Computed values

formula	system	functional	remark	formation energy of the initial state from the neutral site and gas-phase H2O [eV]	apparent reaction barrier measured from the isolated neutral site and gaseous H2O [eV]	EFS − E(site⁰) − E(H2O, gas) [eV]
V_O near the interface of HfO2/SiO2 on Si0.75Ge0.25(001) pseudomorphically strained to Si	0.7 Å into the amorphous SiO2 from interface 1, the upper (001) face of Si0.75Ge0.25 against SiO2, total charge 0, reaction: Si-Si + H2O → Si-OH + H-Si	HISS	one path at one site in one model; not checked against measurements	-0.02	0.80	-1.61
model 2 of the a-HfO2/a-SiO2 interface with a nearby oxygen vacancy	1.2 Å into the amorphous SiO2 from interface 1, total charge 0, reaction: Si-Si + H2O → Si-OH + H-Si	DFT-r2SCAN	one path at one site in one model; not checked against measurements	-0.34	1.67	-0.61